Calculated properties

According to r²SCAN, MgCu5Ga2 (P4/mmm) has a ΔH$_f$ of -0.10 eV/atom.
At the r²SCAN level, ZrIrGe$_2$ (Immm) shows a minimum Ge–Ge interatomic distance of 2.36 angstrom, a minimum iridium–germanium bond distance d$_{min}$ of 2.41 angstrom and a minimum zirconium–germanium bond distance d$_{min}$ of 2.87 angstrom.
According to r²SCAN, HfV$_{14}$W (Cmmm) has an electric field gradient V$_{zz}$ at Hf of 11.9 ×10²¹ V/m², a (V$_{xx}$ − V$_{yy}$)/V$_{zz}$ at the Hf site of 0.41, a Hf NQCC (absolute value) of 969 MHz, a highest zero-field quadrupole resonance frequency of the Hf nuclei of 204 MHz, an electric field gradient V$_{zz}$ at W of -7.08 ×10²¹ V/m² and a (V$_{xx}$ − V$_{yy}$)/V$_{zz}$ at the W site of 0.20.
At the r²SCAN+rVV10 level, LiCa$_2$ScTe$_4$ (P2/m) shows an electron effective mass of 0.49 m_e.
According to r²SCAN, LaGaAl$_3$ (I4mm) has a number of electrons in occupied 4p states per Ga atom of 2.3, an E$_F$-referenced center of mass of the occupied Ga 4p partial DOS of -3.30 eV, a number of electrons in occupied 3p states per Al atom of 2.0 and an E$_F$-referenced center of mass of the occupied Al 3p partial DOS of -3.64 eV.
At the r²SCAN+rVV10 level, EuGa2Te4 (Cccm) shows a size of the spin moment per europium atom with spin-orbit interaction included of 6.87 μ_B.
According to r²SCAN, KLaCr$_2$O$_8$ (P2$_1$/c) has a minimum chromium–oxygen bond distance d$_{min}$ of 1.60 angstrom, a minimum lanthanum–oxygen bond distance d$_{min}$ of 2.49 angstrom and a minimum potassium–oxygen bond distance d$_{min}$ of 2.73 angstrom.
At the r²SCAN+rVV10 shifted to the HSE06 gap level, C$_8$H$_4$F$_4$N$_2$O (P$\bar{1}$) shows a photon energy at which the direct absorption coefficient reaches 1 μm⁻¹ of 4.92 eV, a calculated offset of the absorption onset above the band gap of 0.32 eV, a photon energy at which the direct absorption coefficient reaches 10 μm⁻¹ of 4.97 eV, an α$_{dir}$(589 nm) of 0.00 per μm and a maximum theoretical PV efficiency for a 0.5-micrometer-thick absorber (direct absorption only) of 0.0 %.
At the r²SCAN level, GdErAg$_2$S$_4$ (Cmm2) shows a conduction-band density-of-states effective mass of 0.56 m_e, a N$_C$ (300 K) of 1.1e+19 per cm³, an energy of the next same-spin conduction band above the lowest conduction band of 0.17 eV, a hole effective mass of 0.72 m_e, a hole density-of-states effective mass of 0.70 m_e and a 300 K effective density of valence-band states N$_V$ of 1.5e+19 per cm³.
According to r²SCAN, ThWB$_4$ (Cmmm) has a stiffness coefficient c$_{11}$ of 496 GPa, a stiffness coefficient c$_{12}$ of 83.2 GPa, a stiffness coefficient c$_{13}$ of 140 GPa, a stiffness coefficient c$_{22}$ of 488 GPa, a stiffness coefficient c$_{23}$ of 134 GPa and a stiffness coefficient c$_{33}$ of 417 GPa.
According to r²SCAN, La$_4$YCu$_5$ (P4/mmm) has an imaginary part of the interband dielectric function at 0.5 eV of 37, an imaginary part of the interband dielectric function at 0.75 eV of 29, an imaginary part of the interband dielectric function at 1 eV of 23, an imaginary part of the interband dielectric function at 1.25 eV of 19, an imaginary part of the interband dielectric function at 1.5 eV of 15 and an imaginary part of the interband dielectric function at 2 eV of 12.
According to r²SCAN+rVV10, Ta$_2$NiS$_5$ (Cmcm) has an average volume of nickel atoms by Bader partitioning of 11.3 Å^3, an average volume of tantalum atoms by Bader partitioning of 11.8 Å^3 and an average volume of sulfur atoms by Bader partitioning of 24.5 Å^3.
According to HSE, BaPr$_2$Sc$_2$O$_7$ (P4$_2$/mnm) (remark: 4f levels left out) has a calculated bandgap of 5.18 eV.
According to r²SCAN+rVV10, Tl$_2$ZnCl$_4$ (P2$_1$/m) has a ΔH$_f$ of -1.33 eV/atom.
At the r²SCAN level, YMg3Zn8 (P3m1) shows a DOS(E$_F$) of 0.32 per eV per atom.
At the r²SCAN level, GaHfSe (P4/nmm) shows an absorptive part ε$_2$ of the interband dielectric function averaged from 800 to 2500 nm of 9.3.
At the r²SCAN level, Ac$_2$BiH$_3$ (C2/m) shows a ΔE$_{hull}$ of 21 meV atom⁻¹, a cohesive energy of the solid of 3.59 eV/atom, a mass per unit volume of 8.48 g/cm3 and a ΔH$_f$ (incl. SOC) of -0.856 eV/atom.
At the r²SCAN level, Sc$_4$RuGa$_3$ (P4/mmm) shows an electric field gradient V$_{zz}$ at Ru of 3.88 ×10²¹ V/m², a (V$_{xx}$ − V$_{yy}$)/V$_{zz}$ at the Ru site of 0.00, a Ru NQCC (absolute value) of 43.2 MHz and a highest zero-field quadrupole resonance frequency of the Ru nuclei of 12.9 MHz.
According to r²SCAN, Dy$_3$(SeO$_3$)$_4$F (P6$_3$mc) has an average volume of dysprosium atoms by Bader partitioning of 12.8 Å^3, an average volume of selenium atoms by Bader partitioning of 18.2 Å^3, an average volume of oxygen atoms by Bader partitioning of 14.3 Å^3 and an average volume of fluorine atoms by Bader partitioning of 12.2 Å^3.
According to r²SCAN, AgAuBr$_2$F$_3$ (P$\bar{1}$) has an average Ag Bader charge of 1.07 e, an average Au Bader charge of 1.05 e, an average Br Bader charge of -0.15 e and an average F Bader charge of -0.61 e.
According to r²SCAN, Ta$_2$Nb$_5$W$_5$ (C2/m) has a density of states at the Fermi energy including spin-orbit interaction of 0.81 per eV per atom and an atomization energy per atom with SOC of 7.09 eV/atom.
At the r²SCAN+rVV10 level, CsKSe (Pnma) shows a K NQCC (absolute value) of 1.03 MHz, a highest zero-field quadrupole resonance frequency of the K nuclei of 0.537 MHz, an electric field gradient V$_{zz}$ at Se of 0.78 ×10²¹ V/m² and a (V$_{xx}$ − V$_{yy}$)/V$_{zz}$ at the Se site of 0.34.
At the r²SCAN level, Sr$_2$Ir$_7$In$_{12}$ (P$\bar{6}$) shows a density of states at the Fermi energy including spin-orbit interaction of 0.53 per eV per atom.
According to r²SCAN, Mg$_2$CoSn$_2$ (C2/c) has a Co NQCC (absolute value) of 42.1 MHz, a highest zero-field quadrupole resonance frequency of the Co nuclei of 8.49 MHz, an electric field gradient V$_{zz}$ at Sn of 20.5 ×10²¹ V/m² and a (V$_{xx}$ − V$_{yy}$)/V$_{zz}$ at the Sn site of 0.94.